First-principles data

r2SCAN run on HfSiO₄ [I4₁/amd], (P_Si + Ti_Hf) complex, charge -1, Cs symmetry, local vibrational mode: the only one, mainly a stretch of O-P (remark: its lab check passed, but had no case like this; may lie within the host's longitudinal optical band) finished: change in harmonic vibrational frequency on ¹⁸O labelling of one ¹⁶O lying 1.51 Å from the P of the defect = -30.2 cm^-1
r2SCAN run on cubic BAs [F-43m], Si on As's site next to interstitial H, charge 0, Cs symmetry, local vibrational mode: the 3rd highest of 9 finished: change in harmonic wavenumber when the defect's silicon-28 atom is replaced by silicon-30 = -5.2 cm^-1
r2SCAN run on 4H-SiC, (B_Si + Ga_Si) complex, 4H polytype, charge 0, C1 symmetry, local vibrational mode: the highest of 2, mostly of atoms other than the defect's B, in a phonon gap (remark: its lab check passed, but had no case like this) finished: isotopic shift Δν in the harmonic approximation (¹⁰B relative to ¹¹B at the B atom of the defect) = 1.4 cm^-1
r2SCAN run on bixbyite Y₂O₃, (V_O + Hᵢ) complex, charge -1, C1 symmetry, local vibrational mode: the highest of 3 finished: deuterium isotopic shift Δν in the harmonic approximation (D substituted for the defect H) = -320.6 cm^-1, H/D wavenumber ratio in the harmonic approximation on deuteration of the defect = 1.393
r2SCAN run on monoclinic ZrO₂, (Ca_Zr + Si_Zr) complex, charge -2, C1 symmetry, local vibrational mode: the 2nd highest of 3 (remark: its lab check passed, but had no case like this) finished: change in harmonic wavenumber when the defect's silicon-28 atom is replaced by silicon-30 = -7.1 cm^-1, change in harmonic vibrational frequency on ¹⁸O labelling of one ¹⁶O lying 1.66 Å from the Si of the defect = -17.7 cm^-1
r2SCAN run on C [Fd-3m], Sn on C's site next to interstitial C, charge -2, Cs symmetry, local vibrational mode: the 2nd highest of 6 found about its light atoms (remark: the defect has a further local mode, which wasn't calculated) finished: harmonic vibrational frequency shift on substituting ¹³C for the defect's ¹²C = -37.3 cm^-1
r2SCAN run on zinc-blende GaSb [F-43m], Si on Sb's site next to interstitial H, charge 0, C3v symmetry, local vibrational mode: the 3rd highest of 4, 2-fold degenerate finished: change in harmonic wavenumber when the defect's silicon-28 atom is replaced by silicon-30 = -8.1 cm^-1
r2SCAN run on InP, (O_P + Hᵢ) complex, charge +2, Cs symmetry, local vibrational mode: the 2nd highest of 5, a bend or wag of H across its bond to O (remark: the structure may be metastable in r2SCAN) finished: deuterium isotopic shift Δν in the harmonic approximation (D substituted for the defect H) = -257.4 cm^-1, H/D wavenumber ratio in the harmonic approximation on deuteration of the defect = 1.388, harmonic wavenumber shift Δν on substituting ¹⁸O for ¹⁶O at the defect's oxygen site = -1.6 cm^-1
r2SCAN run on bixbyite In₂O₃, (C_O + Ga_In) complex, charge +4, C1 symmetry, local vibrational mode: the 3rd highest of 3 found about its light atoms, mainly a stretch of Ga-C (remark: its lab check passed, but had no case like this; the defect has a further local mode, which wasn't calculated) finished: harmonic vibrational frequency shift on substituting ¹³C for the defect's ¹²C = -9.6 cm^-1
r2SCAN run on MgO, (B_Mg + V_Mg) complex, charge -1, Cs symmetry, local vibrational mode: the 3rd highest of 4, mainly a stretch of O-B (remark: its lab check passed, but had no case like this) finished: isotopic shift Δν in the harmonic approximation (¹⁰B relative to ¹¹B at the B atom of the defect) = 4.5 cm^-1
r2SCAN run on CuAu-I ordered InGaAs₂, (Sn_In + Hᵢ) complex, In and Ga in alternate (001) planes (the real alloy is mostly random), charge 0, Cs symmetry, local vibrational mode: the 3rd highest of 3, a bend or wag of H across its bond to Sn finished: deuterium isotopic shift Δν in the harmonic approximation (D substituted for the defect H) = -188.5 cm^-1, H/D wavenumber ratio in the harmonic approximation on deuteration of the defect = 1.402
r2SCAN run on diamond-cubic Ge [Fd-3m], interstitial F next to interstitial O, at the measured lattice, charge +1, Cs symmetry, local vibrational mode: the 3rd highest of 4, mainly a stretch of Ge-F finished: harmonic wavenumber shift Δν on substituting ¹⁸O for ¹⁶O at the defect's oxygen site = -2.5 cm^-1
r2SCAN run on cuprite Cu₂O, Hᵢ center, charge 0, D2d symmetry, local vibrational mode: the highest of 2 found about its light atoms finished: deuterium isotopic shift Δν in the harmonic approximation (D substituted for the defect H) = -307.9 cm^-1, H/D wavenumber ratio in the harmonic approximation on deuteration of the defect = 1.379
r2SCAN run on wurtzite GaN [P63mc], B on Ga's site next to interstitial N, charge -1, Cs symmetry, local vibrational mode: the 3rd highest of 10, shared by the defect's N and B finished: isotopic shift Δν in the harmonic approximation (¹⁰B relative to ¹¹B at the B atom of the defect) = 12.4 cm^-1, harmonic ¹⁴N → ¹⁵N isotope shift for the defect N atom = -6.0 cm^-1
r2SCAN run on BN [F4̄3m], (Si_B + Hᵢ) complex, charge 0, C3v symmetry, local vibrational mode: the highest of 2, mainly a stretch of Si-H finished: deuterium isotopic shift Δν in the harmonic approximation (D substituted for the defect H) = -762.7 cm^-1, H/D wavenumber ratio in the harmonic approximation on deuteration of the defect = 1.394
r2SCAN run on zircon (ZrSiO₄), (V_O + Hᵢ) complex, charge +1, Cs symmetry, local vibrational mode: the highest of 2, mainly a stretch of Si-H (remark: the H fills the vacancy; rough, as the stretch pulls hard on its neighbours) finished: deuterium isotopic shift Δν in the harmonic approximation (D substituted for the defect H) = -578.3 cm^-1, H/D wavenumber ratio in the harmonic approximation on deuteration of the defect = 1.397